{"formula": "a regular Si-Si bond with added 2 H near the interface of Si4O5N2 on Si(001)", "case": "1.0 Å into the Si from interface 1", "xc": "TASK", "remark": "one site in one model; shallow levels aren't counted", "charge state of lowest formation energy over the whole Si band gap [e]": 0.00}
{"formula": "CHOH adsorbed on Mo(321)", "xc": "optB88-vdW//rev-vdW-DF2", "remark": "the same calculation in rev-vdW-DF2 missed its lab check", "formation energy w.r.t. CH₄(g) + H₂O(g) + H₂(g) [eV]": 0.93}
{"formula": "unmodified copper (111)", "case": "ordered monolayer of the amine C8H19N (R-NH2 → RNH2*, R = octyl), 4.55 molecules per nm², 1 per cell", "xc": "rev-vdW-DF2", "remark": "not checked against measurements", "monolayer formation energy per molecule from the uncoated substrate and the vapor (negative values favorable) [eV]": -1.17, "monolayer formation energy per unit area from the uncoated surface and the gas (negative if favourable) [eV/nm²]": -5.4, "surface work function prior to functionalisation [eV]": 5.08}
{"formula": "adsorbate-free Si(001)-(2×1)", "case": "reaction GeH2(g) → GeH2* (addition to dangling bonds; the Ge atom bridges the two sites) at neighbouring atoms of two dimers in one row (bare Si and bare Si), 2.36 nm² cell", "xc": "r2SCAN+rVV10", "remark": "a state with two lone dangling bonds may have a lower, spin-polarized form", "bond length d_Ge–Si in the reaction product (shorter of two new bonds) [Å]": 2.46, "bond length d_Ge–Si in the reaction product (longer of two new bonds) [Å]": 2.47}
{"formula": "freestanding ZrO₂ membrane with (111) faces and 5 cation layers, derived from the polar oIII polymorph (Pca2_1)", "case": "polar axis c, at +3% biaxial strain, with 1 × (OH⁻ added on the positive face and H⁺ added on the negative face) per 49 Å² cell", "xc": "r2SCAN+rVV10", "remark": "the same calculation in HSE06 missed its lab check; sensitive to the arrangement of H; the k-mesh can miss a band edge", "ionisation potential from the bulk valence band maximum at the positively polarised face [eV]": 7.01, "IE from the bulk valence band edge (P⁻ face) [eV]": 6.21}
{"formula": "monoclinic Ga₂O₃", "case": "C dopant on an O site, in its lowest form at each charge", "xc": "r2SCAN", "remark": "not checked against measurements", "lowest principal value of the force dipole tensor at defect charge q = 0 (positive when it dilates the crystal) [eV]": -4.9, "middle principal value of the elastic dipole tensor Pij at q = 0 (positive = expands the crystal) [eV]": 10.0, "largest eigenvalue of the defect force-dipole tensor at charge 0 (positive when the defect expands the lattice) [eV]": 11.2}
{"formula": "amorphous In-Ga-Zn oxide (In:Ga:Zn = 1:4:1)", "case": "O atom (bonded to 1 In and 2 Ga; 2.34 Å from the defect) at interstitial H (charge -1; as a hydroxyl; nearest metals Ga at 2.4 Å, Ga at 2.5 Å, Ga at 2.9 Å, In at 3.1 Å and Ga at 3.3 Å)", "xc": "LAK on r2SCAN geometries", "remark": "such values missed their lab check; a learned potential made the glass; metals trap two of the electrons, and in HSE06 such forms are almost never as stable as charge +1; the sign means little, as η is near 1", "oxygen-17 quadrupolar coupling C_Q [MHz]": 4.60}
{"formula": "aqueous [NiF4(H2O)2]²⁻", "case": "octahedral, triplet", "xc": "ωB97M-V/SMD//B3LYP-D4 with 12 explicit outer waters", "remark": "a species may have a lower form", "total IAO charge of the explicit outer hydration shell [e]": -0.53}
{"formula": "H2 adsorbed on Ru(0001) precovered with 1.9 dmbd per nm²", "case": "1.59 nm² cell, dmbd: 2,3-dimethylbutadiene", "xc": "RPBE//rev-vdW-DF2", "remark": "the same calculation in rev-vdW-DF2 missed its lab check on clean surfaces; an adsorbed state may be short-lived", "adsorption energy (negative values indicate binding) [eV]": -0.15}
{"formula": "NH3 adsorbed on Ni/Si-terminated NiSi(111)", "xc": "RPBE//rev-vdW-DF2", "remark": "the same calculation in rev-vdW-DF2 missed its lab check", "adsorption energy (negative values indicate binding) [eV]": -0.72}
{"formula": "bare W(110) slab", "case": "reaction Mo(C6H6)2 → C12H11Mo* + H* (by C-H scission) at a full inhibitor layer of butanethiol (bound by BuSH → C4H9* + S* + ½ H2; 2.7 per nm²), less one molecule per cell,, 1.48 nm² cell, gas at 10 Pa", "xc": "transition-state theory on optB88-vdW//r2SCAN+rVV10", "remark": "not checked against measurements; a higher saddle may lie on the way; a spectator ligand has slipped on or left its metal; an unconfirmed saddle; the inhibitors move aside, over an unknown barrier; with estimated vibrations", "Ea(from adsorbed state, 250 °C) in the Arrhenius rate law [eV]": 0.69, "lg(k/s⁻¹) for the reaction starting from the adsorbed state, 250 °C": 6.4}
{"formula": "hydrogen-passivated silicon (001) surface with 2×1 periodicity", "case": "reaction SiCl2(g) + H* → SiHCl2* (insertion in a surface bond) at a surface Ge atom next to Si, 2.36 nm² cell", "xc": "ωB97M-V//r2SCAN+rVV10", "remark": "not checked against measurements", "E_ads of the unreacted molecule (negative = bound) [eV]": -0.51, "product energy referenced to the separated reactants [eV]": -1.99}